Simulation summary

| Formula | Symmetry | Case | Method | Remark | Result |
|---|---|---|---|---|---|
| cubic rhodium (Rh) | Fm-3m | diffusion of interstitial O, p(O2) = 1 bar, dilute-solution approximation, compound formation neglected | r2SCAN + harmonic transition-state theory | this method missed its lab check on diffusivities | log10 permeability in atoms/(m·s) at 100 °C -17.2; log10 permeability in atoms/(m·s) at 400 °C -1.5; log10 permeability in atoms/(m·s) at 800 °C 5.8 |
| AlN(0001), with NH2 on three in four of the top Al atoms and NH3 on the rest | - | etch step *Al + *NH2 + HF(g) + H2O(g) → *Al-F + H2O(g) + NH3(g) (HF turning NH2 into NH3, with H2O as the proton's relay), 1.00 nm² cell | RPBE//r2SCAN+rVV10 | not checked against measurements; includes a rearrangement after desorption; the polar slab has an unscreened field | energy cost of releasing both volatile products from the surface into the gas phase -3.29 eV |
| gas-phase dissociative ionization e⁻ + Ru(acac)(CO)2 → Ru(acac)(CO) + CO⁺ + 2 e⁻ | - | acac: acetylacetonato | B2GP-PLYP-D3(BJ)//ωB97X-D3(BJ) | not checked against measurements | thermodynamic threshold energy at 0 K 16.55 eV |
| diamond cubic silicon | Fd-3m | Au–C defect pair (Au_Si–C_Si), total magnetic moment 1 μB for q = 0 and 2 μB for q = -1 | HISS + one-dimensional multiphonon theory with HSE06 coupling | the spin is unsure; from an extrapolated curve; other routes probably dominate; such values missed their lab check badly, and real capture can be far faster | direct MPE hole capture cross section at 300 K (initial charge -1) 6.3e-22 cm² |
| α-quartz SiO2(0001) with 9.7 geminal silanols per nm² | - | band of the O-H stretch of hydrogen-bonded OH bonded to Si (the higher in wavenumber of 2 such; 7 modes per cell), cell area 1.4 nm² | r2SCAN+rVV10 | not checked against measurements | I_IR per cell (E ⊥ surface) 0.7 km/mol |
| cyclo[C(CH)CHCHCHCHCH](ads) + O(ads) → cyclo[C(C)CHCHCHCHCH](ads) + OH(ads) on Mo(110) | - | - | r2SCAN+rVV10//rev-vdW-DF2 | not checked against measurements | ΔE of reaction with adsorbates at infinite separation 0.87 eV |
| amorphous InGaZnO4 with a low mass density of 5.24 g cm⁻³ | - | O atom (bonded to 3 In and 1 Ga; 2.86 Å from the defect) at an O vacancy holding two H (charge 0; as two H on metals; the missing O was bonded to 2 Ga and 1 Zn; nearest metals Ga at 1.9 Å, Zn at 2.1 Å, Ga at 2.2 Å, In at 3.4 Å and Ga at 3.7 Å) | r²SCAN | not checked against measurements; a learned potential made the glass; with the core hole its sign may differ | initial-state O 1s binding energy relative to the average for oxygen in the defect-free film -0.05 eV; O 1s binding energy shift without final-state effects, relative to the same atom in the absence of the defect -0.02 eV |
| GaN (wurtzite), Ca content 4.17% and Ti content 4.17% of cation sites | - | fully relaxed, single Ga44Ca2Ti2N48 SQS | r²SCAN | not checked against measurements | squared thickness-mode coupling factor k_t² 1.9 % |
| an isolated pair of neutral P and W atoms | - | lowest electronic state found, spin-unrestricted | scalar-relativistic LDA | unlike r2SCAN's | excess of α over β electrons at an interatomic distance of 1.3 Å 3 |
| OH-covered β-Ga2O3(010) with 5.8 terminal OH nm⁻² and 5.8 bridging OH nm⁻² | - | band of the bend of OH bonded to two Ga (the 2nd highest in wavenumber of 6 such; 4 modes per cell), cell area 1.4 nm² | GGA-PBEsol | such values missed their lab check in r2SCAN+rVV10 | harmonic band position averaged over modes with intensities as weights 1216 cm-1 |
| amorphous Si3N4 with 4.3×10¹⁴ cm⁻² NH2 and 4.3×10¹⁴ cm⁻² NH | - | reaction N-H* + Mo(MeCp)(CO)2(NO) → N-Mo(CO)2(NO)* + MeCpH (Mo(MeCp)(CO)2(NO) = dicarbonyl(methylcyclopentadienyl)(nitrosyl)molybdenum) at a full inhibitor layer of acetylacetone (enol) (bound by Hacac + NH2* → C5H7O2* + NH3; 3.4 per nm²), less one molecule per cell,, 1.16 nm² surface unit cell, gas-phase pressure of 10 Pa | transition-state theory on HSE06-D3(BJ)//r2SCAN+rVV10 | not checked against measurements; an unconfirmed saddle; its edge-sharing tetrahedra may be unusually reactive; one patch of a glass that a learned potential made; the slab has a lower form; with estimated vibrations | log10 of the rate constant from the adsorbed state in s⁻¹ at 250 °C -13.2 |
| perovskite-structured BaSnO3 | - | (001) film, +2% epitaxial strain, P4/mmm structure, pseudocubic cell with a ≤ b | PBEsol on r2SCAN+rVV10 geometries | this method missed its lab check | a-axis high-frequency permittivity ε_∞ 5.22; high-frequency relative permittivity ε_∞ in the b direction 5.22; ε^∞_cc 5.12 |
| Si-terminated TiSi(210) slab with TiI3 adsorbed (bulk axes b < c < a) | - | - | RPBE//rev-vdW-DF2 | the same calculation in rev-vdW-DF2 missed its lab check on binding energies | harmonic Gibbs free energy of adsorption at 10 Pa and 200 °C -0.65 eV; harmonic Gibbs free energy of adsorption at 10 Pa and 300 °C -0.36 eV; harmonic Gibbs free energy of adsorption at 10 Pa and 400 °C -0.07 eV |
| S–As pair (neutral atoms, isolated) | - | head-on impact, CM-frame energies, lowest electronic state obtained | scalar-relativistic PBE0 | not checked against measurements | apsis of the collision at 1 eV 1.594 Å; apsis of the collision at 3 eV 1.540 Å; apsis of the collision at 10 eV 1.417 Å; apsis of the collision at 30 eV 1.235 Å; apsis of the collision at 100 eV 0.969 Å; apsis of the collision at 300 eV 0.722 Å |
| wurtzite GaN | P63mc | Zn on Ga's site, net spin 1 μB at charge 0 and 0 μB at charge -1 | HISS | from an extrapolated curve; such barriers missed their lab check, and real ones can be far lower | Marcus barrier for conduction-band electron capture by the 0 charge state 2.22 eV; classical hole-capture energy barrier from the crossing of the configuration-coordinate curves, initial charge -1 0.00 eV; Marcus barrier for valence-band hole capture by the -1 charge state 0.01 eV |
| bare Ru(0001) | - | reaction SiMe3* → SiMe2* + Me* (further dissociation; following SiMe3(NMe2) → SiMe3* + NMe2*; the grafted Si is bonded to three Ru of the surface), 1.01 nm² cell | r2SCAN+rVV10 | not checked against measurements | reaction energy (negative = exothermic) -0.23 eV; ΔE_r to the product at the lowest-energy site found -0.29 eV |
| a regular Hf-O bond near the interface of amorphous HfO2 on amorphous InGa3Zn2O8 | - | 1.7 Å into the amorphous HfO2 from interface 1, total charge 0, reaction: Hf-O + H2 → Hf-H + H-O | r2SCAN+rVV10 | one path at one site in one model; not checked against measurements | E_a (forward) 1.30 eV; backward barrier 0.66 eV; reaction energy 0.64 eV |
| amorphous oxide of In and Zn in the atomic ratio 1:3 | - | O atom (neighbours Zn at 1.97 Å (which has 5 O), Zn at 2.00 Å (4 O), In at 2.13 Å (5 O), In at 2.16 Å (6 O); 2.56 Å from the defect) at interstitial H (charge -1; as H on metal; nearest metals In at 2.0 Å, In at 2.1 Å, Zn at 2.4 Å, Zn at 2.6 Å and Zn at 2.7 Å) | r²SCAN | such values missed their lab check; a learned potential made the glass; usually not the lowest form at this charge | C_Q(¹⁷O) -0.63 MHz; EFG asymmetry parameter η 0.49 |
| NiAl | Pm-3m | - | r²SCAN | - | Bader charge of Al (on the site beside 8 Ni and 6 Al) 1.86 e; Bader charge of Ni (on the site beside 8 Al and 6 Ni) -1.86 e |
| O⁺ loss from the rearranged gas-phase CrO2Br2⁺ ion to give CrOBr2 | - | - | ωB97M-V//ωB97X-D3(BJ) | not checked against measurements; unsure, as CCSD(T) disagrees; the double hybrid and the other functionals disagree | D(0 K) 6.56 eV |
| a free-standing (-111) film of 6 cation layers cut from monoclinic (P21/c) Hf0.5Zr0.5O2 | - | Hf and Zr in alternate planes, bare, doped with 1 Ge for Hf per 44 Å² cell, dopants in the outermost cation layer | r2SCAN+rVV10 | not checked against measurements | average effective coordination number of Ge 4.8; mean distance from Ge to its bonded neighbours 1.850 Å; average Bader charge of Ge 2.46 e; average change in host bond vectors far from the dopant sites 0.01 Å |
| SiMe3Cl adsorbed on aminated monoclinic HfO2(001), with 3.8 bridging NH2 and 3.8 bridging OH per nm² | - | non-dissociative adsorption, θ = 0.95 nm⁻² | RPA@PBEsol//r2SCAN+rVV10 | not checked against measurements; the surface is metastable, as it has a lower form; at best metastable, as a reacted form is lower in r2SCAN+rVV10 | binding energy to the surface (negative if bound) -0.36 eV |
| wurtzite AlN with 41.7% Sc on the cation sublattice | - | (0001) film with ε_xx = ε_yy = -3% in the film plane, one Al28Sc20N48 SQS supercell, all dipoles reversed together via the layered hexagonal structure | LDA | the same calculation in r2SCAN+rVV10 missed its lab check; real films switch at far lower fields | forward-switching intrinsic E_c, from the steepest gradient of the energy–polarization path 27.3 MV/cm; intrinsic E_c from the steepest slope of the path (backward) 27.5 MV/cm |
| unsupported 4-cation-layer slab model of the (10-10) surface of α-Al2O3 (corundum, R-3c) | - | pristine surface, indexed using lattice parameters 4.8, 4.8 and 13.0 Å | r2SCAN+rVV10 | not checked against measurements; the film left that phase as it relaxed, and what it became depends on the search | layer-averaged cation Bader charge (cation layer 1 from the surface, mean of top and bottom) 2.49 e; layer-averaged cation Bader charge (cation layer 2 from the surface, mean of top and bottom) 2.51 e |
| a-ZrO2/a-Al2O3 interface system | - | interface ID: 1 | TASK | one small model of the interface; the same calculation in HSE06 missed its lab check | valence band offset, E_V(a-ZrO2) − E_V(a-Al2O3) -0.02 eV; electron barrier height from the amorphous ZrO2 CBM to the amorphous Al2O3 CBM 1.47 eV |
| Ag_5 cluster on monolayer WSe2 | - | most stable horizontal arrangement | r2SCAN+rVV10 | the program warned about an electronic state; the flat form isn't level | r_min(Ag-Ag) within the cluster 2.66 Å; shortest bond length to surface Se 2.74 Å; q_B(cluster) 0.23 e; sum of the Hirshfeld spin moments of the cluster atoms 0.5 μ_B; adhesion energy relative to the free cluster frozen in its supported geometry (positive = bound) 1.94 eV |
| bare monoclinic ZrO2(-111) | - | C atom (in C2H6N; bonded to 3 H and N; one of 2 alike) of the adsorbed product of the step Hf(NMe2)4 → Hf(NMe2)3* + NMe2*, coverage 0.75 per nm² | PBEsol ΔSCF on r2SCAN+rVV10 geometries | its lab check passed, but had no case like this; the product may have lower forms | C 1s binding energy (referenced to the vacuum level of the adsorbate-free surface, calibrated to one measured line) 289.82 eV |
| otherwise clean Si(001)-2×1 with rebonded SB steps | - | reaction H* + H* → H2(g) (recombinative desorption) at two neighbouring rebonded atoms at a step's foot (Si-H and Ge-H), 4.73 nm² cell | RPBE//r2SCAN+rVV10 | r2SCAN+rVV10 missed its lab check on barriers; a structure isn't fully relaxed; the steps were kept buckled, though a level form with spins is lower in some methods | E_act 1.62 eV; reverse activation energy from the adsorbed products 0.31 eV |
| Zr2Al3 | Fdd2 | r2SCAN structure, axes c < a < b | LAK + Boltzmann transport with a constant mean free path | the same calculation in r2SCAN missed its lab check; so anisotropic that a polycrystal's value can lie far from the mean | ordinary R_H at 295 K (H ∥ a, low-field limit, negative if electron-like) 4.44 ×10⁻¹⁰ m³/C; ordinary low-field Hall coefficient R_H for B ∥ b at 295 K (negative for electrons) 2.46 ×10⁻¹⁰ m³/C; low-field ordinary Hall coefficient R_H at 295 K for B ∥ c 6.51 ×10⁻¹⁰ m³/C; ordinary ⟨R_H⟩ (295 K, B → 0, orientation average) 4.47 ×10⁻¹⁰ m³/C |
| short-circuited TiN(111)/HfO2(001)/TiN(111) capacitor with a polar Pca2_1 film and Ti-terminated electrodes | - | 8 cation layers thick, TiN (NaCl structure) strained to the film's in-plane lattice, single-domain state, abrupt interfaces, polarization zero at cubic fluorite | TASK on r2SCAN+rVV10 geometries | not checked against measurements | through-thickness electric field in the film (positive along P, negative against it) -0.1 MV/cm |
| a Ge dangling bond (backed by two Ge and one O) with added F near the interface of Al2O3 on Ge(001) | - | 0.2 Å into the Ge from interface 2, the lower (001) face of Ge against Al2O3 | HSE | one site in one model | M_tot (spin) for charge state 0 0.00 μ_B; closest-neighbor bond length of the F atom, to Ge, charge state 0 1.718 Å; IAO partial charge on F (charge state 0) -0.46 e |
| third transition state in the aqueous oxidation of the Ge-Si bond of Ge(OSiH3)2(SiH3)-SiH3 (a cluster model of SiGe under its native oxide) by HO2⁻ | - | 3 further explicit waters, etchant at 1 mol/L, multistep oxidation; at this point: Ge-O forms, O-O breaks and H transfer | ωB97M-V/SMD//B3LYP-D4 | - | Wiberg bond index of the Ge–Si bond to the leaving group 0.24; IAO charge on the central Ge atom 0.59 e; IAO charge on the leaving Si 0.90 e; Wiberg bond order (WBO) of the forming germanium–oxygen bond 0.16 |